Calculated properties

ZnF2(110) plus one ZnF2 unit, reaction Zn(Me2amd)2* → Zn(Me2amd)2(g) (Me2amd = N,N'-dimethylacetamidinate) at the added Zn atom (originally bonded to 5 F), simulation cell with a 1.65 nm² cross-section parallel to the surface by ωB97M-V//r²SCAN+rVV10 (remark: not checked against measurements) -> desorption energy of the etch product 3.30 eV
LaCl3(10-10), reaction LaBr2* + Cl* → La vacancy + LaClBr2(g) at a top La atom (originally bonded to 8 Cl), 1.96 nm² cell by ωB97M-V//r²SCAN+rVV10 (remark: not checked against measurements) -> desorption energy of the etch product 5.51 eV
bare bixbyite Sc2O3(111) surface, reaction Sc(CF3COO)3* + 3 H* (on O) → Sc vacancy holding 3 H + Sc(CF3COO)3(g) at a top Sc atom (originally bonded to 5 O), simulation cell with a 1.67 nm² cross-section parallel to the surface by rev-vdW-DF2//r²SCAN+rVV10 (remark: not checked against measurements; a state may be metastable) -> desorption energy of the etch product 5.16 eV
GaF3(01-12) slab at its fivefold-coordinated site, reaction Ga(OH)2* + F* → Ga vacancy + GaF(OH)2(g) at a top Ga atom (originally bonded to 5 F), simulation cell with a 2.01 nm² cross-section parallel to the surface by RPBE//r²SCAN+rVV10 (remark: not checked against measurements) -> desorption energy of the etch product 2.79 eV
FeF3(01-12) at its fivefold site, reaction Fe(hfac)* + 2 F* → Fe vacancy + FeF2(hfac)(g) at a top Fe atom (originally bonded to 5 F), 1.33 nm² cell by RPBE//r²SCAN+rVV10 (remark: not checked against measurements) -> desorption energy of the etch product 1.26 eV
α-AlF3(01-12) at its sixfold site, reaction Al(C2H5)* + 2 F* → Al vacancy + AlF2(C2H5)(g) at a top Al atom (originally bonded to 6 F), 1.92 nm² cell by r²SCAN+rVV10 (remark: not checked against measurements) -> desorption energy of the etch product 5.43 eV
CuCl2(001), reaction Cu(OiPr)2* → Cu vacancy + Cu(OiPr)2(g) at a top Cu atom (originally bonded to 4 Cl), 1.67 nm² cell by rev-vdW-DF2//r²SCAN+rVV10 (remark: not checked against measurements; a lower magnetic state may exist; a state may be metastable; its electronic state is in doubt) -> desorption energy of the etch product 2.47 eV
β-ZrF4 (100) surface, reaction Zr(acnac)2* + 2 F* → Zr vacancy + ZrF2(acnac)2(g) (acnac = 4-iminopent-2-en-2-olate) at a top Zr atom (originally bonded to 6 F), simulation cell with a 1.54 nm² cross-section parallel to the surface by rev-vdW-DF2//r²SCAN+rVV10 (remark: not checked against measurements; a state may be metastable; crowded by its periodic images) -> desorption energy of the etch product 2.97 eV
fluorinated monoclinic ZrO2(-111) surface at a F coverage of 18.0 nm⁻², reaction Zr(NMe2)3* + F* → Zr vacancy + ZrF(NMe2)3(g) at a top Zr atom (originally bonded to 6 F; already out on the surface, 6.4 Å from its lattice site), reconstructed surface, 1.33 nm² cell by HSE06-D3(BJ)//r²SCAN+rVV10 (remark: not checked against measurements; the last uptake includes an O atom's return to its site; the surface has many rebuilt forms, and lower ones may exist; the surface is metastable, as it has a lower form) -> desorption energy of the etch product 2.92 eV
chlorinated monoclinic HfO2(-111), with 9.2 Cl per nm², reaction Hf(OH)* + 3 Cl* → Hf vacancy + HfCl3(OH)(g) at a top Hf atom (originally bonded to 4 O and 3 Cl), 1.31 nm² cell by RPBE//r²SCAN+rVV10 (remark: not checked against measurements; a state may be metastable; includes the strain of a crowded layer; may include a rearrangement of the surface) -> desorption energy of the etch product -0.96 eV
bare α-Al2O3(0001), reaction AlCl3(N2H4)2* + 3 H* (on O) → Al vacancy holding 3 H + AlCl3(N2H4)2(g) at a top Al atom (originally bonded to 3 O), 1.37 nm² cell by HSE06-D3(BJ)//r²SCAN+rVV10 (remark: not checked against measurements; a state may be metastable) -> desorption energy of the etch product 4.19 eV
HfF4(100), reaction Hf(DME)* + 4 F* → Hf vacancy + HfF4(DME)(g) (DME = 1,2-dimethoxyethane) at a top Hf atom (originally bonded to 6 F), 1.52 nm² cell by rev-vdW-DF2//r²SCAN+rVV10 (remark: not checked against measurements) -> desorption energy of the etch product 3.02 eV
β-ZrF4(100) decorated with a single ZrF4 unit, reaction Zr(OiPr)* + 3 F* → ZrF3(OiPr)(g) at the added Zr atom (originally bonded to 6 F), simulation cell with a 1.54 nm² cross-section parallel to the surface by HSE06-D3(BJ)//r²SCAN+rVV10 (remark: not checked against measurements) -> desorption energy of the etch product 1.91 eV
fluorinated rutile SnO2(110), with 9.3 F per nm², reaction Sn(PMe3)* + 4 F* → Sn vacancy + SnF4(PMe3)(g) at a top Sn atom (originally bonded to 5 O and 1 F), 1.29 nm² cell by ωB97M-V//r²SCAN+rVV10 (remark: not checked against measurements; a state may be metastable; sensitive to the slab's thickness) -> desorption energy of the etch product 5.04 eV
MnCl2 (10-14), reaction Mn(NH2)* + Cl* → Mn vacancy + MnCl(NH2)(g) at a top Mn atom (originally bonded to 5 Cl), simulation cell with a 1.58 nm² cross-section parallel to the surface by RPBE//r²SCAN+rVV10 (remark: not checked against measurements) -> desorption energy of the etch product 1.44 eV
β-PbF2(111), reaction Pb(HCOO)2* → Pb vacancy + Pb(HCOO)2(g) at a top Pb atom (originally bonded to 7 F), 1.35 nm² cell by HSE06-D3(BJ)//r²SCAN+rVV10 (remark: not checked against measurements; may include a rearrangement of the surface; the vacancy's form may be peculiar to r2SCAN+rVV10) -> desorption energy of the etch product 2.53 eV
FeCl2 (10-14), reaction Fe(py)2* + 2 Cl* → Fe vacancy + FeCl2(py)2(g) (py = pyridine) at a top Fe atom (originally bonded to 5 Cl), simulation cell with a 1.50 nm² cross-section parallel to the surface by RPBE//r²SCAN+rVV10 (remark: not checked against measurements; includes a rearrangement of the surface; its electronic state is in doubt; the vacancy's form may be peculiar to r2SCAN+rVV10) -> desorption energy of the etch product -0.87 eV
ScF3(100) at its fivefold site, reaction Sc(DME)* + 3 F* → Sc vacancy + ScF3(DME)(g) (DME = 1,2-dimethoxyethane) at a top Sc atom (originally bonded to 5 F), 1.62 nm² cell by ωB97M-V//r²SCAN+rVV10 (remark: not checked against measurements; includes a rearrangement of the surface; the vacancy's form may be peculiar to r2SCAN+rVV10) -> desorption energy of the etch product 5.78 eV
CoCl2(10-14) plus one CoCl2 unit, reaction Co(PEt3)* + 2 Cl* → CoCl2(PEt3)(g) at the added Co atom (originally bonded to 4 Cl), simulation cell with a 1.49 nm² cross-section parallel to the surface by ωB97M-V//r²SCAN+rVV10 (remark: not checked against measurements; another spin state is close in energy) -> desorption energy of the etch product 2.22 eV
NiF2(110), reaction Ni(NH3)2* + 2 F* → Ni vacancy + NiF2(NH3)2(g) at a top Ni atom (originally bonded to 5 F), 1.20 nm² cell by RPBE//r²SCAN+rVV10 (remark: not checked against measurements; a structure isn't fully relaxed; another spin state is close in energy) -> desorption energy of the etch product 2.03 eV
bare CaO(100) surface, reaction CaCl2(NH3)2* + 2 H* (on O) → Ca vacancy holding 2 H + CaCl2(NH3)2(g) at a top Ca atom (originally bonded to 5 O), simulation cell with a 1.37 nm² cross-section parallel to the surface by RPBE//r²SCAN+rVV10 (remark: not checked against measurements; a state may be metastable) -> desorption energy of the etch product 1.45 eV
CrF3(01-12) slab at its fivefold-coordinated site, reaction Cr(NMe2)2* + F* → Cr vacancy + CrF(NMe2)2(g) at a top Cr atom (originally bonded to 5 F), simulation cell with a 1.27 nm² cross-section parallel to the surface by r²SCAN+rVV10 (remark: not checked against measurements; a state may be metastable; another spin state is close in energy; includes a rearrangement of the surface) -> desorption energy of the etch product 5.84 eV
SnF4 (001), reaction Sn(dmae)3* + F* → Sn vacancy + SnF(dmae)3(g) (dmae = 2-dimethylaminoethoxide) at a top Sn atom (originally bonded to 6 F), simulation cell with a 1.65 nm² cross-section parallel to the surface by HSE06-D3(BJ)//r²SCAN+rVV10 (remark: not checked against measurements; a state may be metastable; crowded by its periodic images) -> desorption energy of the etch product 4.70 eV